DFT results

AM05 predicts that a neutral nitrogen vacancy defect (Vac_{N}) (next to 3 Nb and 3 Ta) in N6Nb3Ta2Zr in Cm, monoclinic (cell size N_atoms = 36) has a density of states within about 0.4 eV of the Fermi level of 0.315 states/eV per atom. DFT (PBEsol) gives P substituting for As (next to 4 Cu and 5 Mn) in Mn3CuAs2 in P4mm (25% P) a density of states within about 0.4 eV of the Fermi level of 0.618 states/eV per atom, a spin polarisation near the Fermi level of -31.67 %, a net spin moment of the cell of 13.03 μB and a largest spin moment on one atom of 3.110 μB. r2SCAN meta-GGA gives BaSc4Si3 in P4/mmm, tetragonal a density of states within about 0.4 eV of the Fermi level of 0.643 states/eV per atom. DFT (PBEsol) gives Au4SnBi in R3 a density of states within about 0.4 eV of the Fermi level of 0.327 states/eV per atom.